Simulation summary

F-43m InAs(100) on F-43m CdSe(100), fit 3 | r2SCAN+rVV10 | valence band offset (InAs relative to CdSe): 0.45 eV